Crystal & Space group & Theory & Minimum first-shell coordination distance d$_{min}$ of P [Å] & Maximum distance from P to its first-shell neighbors [Å] \\
\hline
monoclinic molybdenum phosphide MoP$_2$ & #12 & PBEsol & 2.197 & 2.760 \\
TaNb3As2P2 & Cm & PBEsol & 2.508 & 2.535 \\
monoclinic MnPTe$_3$ & #12 & rev-vdW-DF2 & 2.201 & 2.201 \\
monoclinic In$_7$P$_4$As$_3$ & #8 & PBEsol & 2.540 & 2.557 \\
monoclinic Al$_6$N$_5$P & #8 & PBE & 2.194 & 2.249 \\
sarcopside-type Ni$_3$P$_2$O$_8$ & #14 & PBEsol & 1.535 & 1.609 \\
monoclinic ordered In$_{0.125}$Ga$_{0.875}$P$_{0.125}$As$_{0.875}$ & #8 & PBE & 2.416 & 2.450 \\
InGa3P4 & Cm & PBEsol & 2.329 & 2.530 \\
monoclinic tantalum chromium phosphide TaCrP$_8$ & #5 & PBEsol & 2.181 & 2.472 \\
Nb3AsP2 & Cm & r2SCAN & 2.517 & 2.566 \\
monoclinic ScGa$_2$BP$_4$ & #6 & PBE & 2.001 & 2.534 \\
β-P$_4$S$_5$ & - & r²SCAN+D3(BJ) & 2.101 & 2.301 \\